First-principles data

- gas-phase reaction LaI2 → LaI + I: PBE0-D3(BJ) reactant La-I distance to the leaving group 2.929 angstrom, total Wiberg-Mayer bond order to the leaving ligand 1.17, relaxed bond stiffness (inverse compliance) of the bond being cleaved 118 N/m, atoms-in-molecules (AIM) charge on the leaving ligand in the reactant -0.65 e, D_e to unrelaxed fragments 404 kJ mol⁻¹
- the reaction Si2H6* → 2 SiH3* on Mo(110) precovered with 7.1 F per nm², 1.12 nm² cell: optB88-vdW//rev-vdW-DF2 (remark: the same calculation in rev-vdW-DF2 missed its lab check on clean surfaces' barriers; the layer rearranges into a higher form than its reference, and a lower one may exist; an adsorbate has partly split; an adsorbed state may be short-lived; it may split as it lands; further bonds break past the saddle) intrinsic activation energy of the surface step, from the adsorbed reactant 0.22 eV
- clean Cu2O(111) surface, surface Cu atom (bonded to O; 1.2 Å below the surface's top heavy atom; one of 4 alike): r2SCAN ΔSCF on r2SCAN+rVV10 geometries (remark: its lab check passed, but had no case like this; another termination may be more stable; the surface is metastable, as it has a lower form; less sure for a transition metal in a compound) Cu 2p3/2 core-level shift with respect to the substrate line 0.15 eV, initial-state part of BE(Cu 2p3/2) − BE(substrate Cu 2p3/2) -0.52 eV, final-state (screening) contribution to the Cu 2p3/2 binding energy shift from the substrate line 0.67 eV
- aqueous conversion of [Zn(C2H3O2)2(H2O)4] (octahedral, singlet, ligand bound by 2 carboxyl O) to [Zn(C2H3O2)2(H2O)3] (octahedral, singlet, ligand bound by 3 carboxyl O), balanced by liquid water; ligand, in any protonation state: acetate: r2SCAN-D4/SMD//B3LYP-D4 with no outer waters (remark: not checked against measurements) standard Gibbs energy difference (products − reactants) at 25 °C -3.3 kJ mol⁻¹
- m-HfO2, lead incorporated on the hafnium sublattice, ground-state configuration in each charge state: HSEsol (remark: not checked against measurements) trace of the relaxation volume tensor for q = +1, E_F at the VBM 4.0 Å³, Ω_rel for q = +1 with E_F at the conduction-band minimum 5.8 Å³
- W (Pm-3n, no. 223), vacancy-mediated cobalt diffusion, substituting for W, as a complex with a vacant W site: r2SCAN net atomic charge of Co from Bader analysis, lowest-energy state -0.45 e, Co magnetic moment in the lowest-energy configuration 1.55 μ_B, relaxation volume in the lowest-energy state -11.7 Å³, closest Co-W contact in the lowest-energy structure 2.69 angstrom
- Cl/Ge(111) at a coverage of one Cl on every top-layer Ge atom, etch step (*Ge)3GeCl + HF(g) → (*Ge)3GeF + HCl(g) (HF replacing Cl), simulation cell of 1.25 nm²: r2SCAN+rVV10 (remark: not checked against measurements) energy change on adsorption of the intact reactant (negative if bound) -0.17 eV, reaction energy from separated reactants to separated products 0.35 eV, relative energy of the adsorbed product state (separated reactants = 0) 0.12 eV, energy required to desorb the volatile reaction product 0.23 eV
- gaseous SiClBrI, name: bromochloroiodosilyl radical: binary-encounter-Bethe (BEB) theory on Hartree-Fock orbitals with an ωB97M-V threshold (remark: not checked against measurements) peak electron-impact total ionization cross section (TICS) 14.8 Å², energy of the electron-impact ionisation cross-section maximum 60 eV
- aqueous-phase reaction between HCl and SiH(SiH3)3 forming H2 and SiCl(SiH3)3, in pure water, 1 M undissociated molecules, continuum solvation only: DLPNO-CCSD(T)/CBS//B3LYP-D4 plus ωB97M-V/SMD solvation (remark: checked against only a few measurements) reaction free energy at 25 °C -55.5 kJ mol⁻¹
- second transition state in the aqueous cleavage of the Si-N bond of Si(NHSiH3)2(NH2)-NH2 (a cluster model of silicon nitride) by water, 3 further explicit waters, in pure water, associative path; at this point: Si-N breaks: ωB97M-V/SMD//B3LYP-D4 Wiberg bond index of the Si–N bond to the leaving group 0.16, IAO atomic charge at the Si centre 1.76 e, IAO-derived partial atomic charge on the N being displaced -0.83 e
- undercoordinated Si atom with three O neighbours near the interface in model 4 of SiO2 on Si(001), 3.8 Å into the a-SiO2 from interface 1: HSE06 (remark: one site in one model; this method missed its lab check) spacing of the (q/q−1) and (q+1/q) charge transition levels, U_eff = ε(q/q−1) − ε(q+1/q), at q = 0 0.83 eV
- one Ag atom on free-standing monolayer 1H-MoS2 with two neighbouring empty S columns: HSE06+rVV10 on r2SCAN+rVV10 geometries (remark: the same calculation in r2SCAN+rVV10 missed its lab check; a lower state that displaces an atom of the sheet isn't counted) E_bind at the most favourable binding site, free-atom reference, positive when bound 2.99 eV, energy of the lowest-energy site referenced to the adatom on the pristine sheet -2.27 eV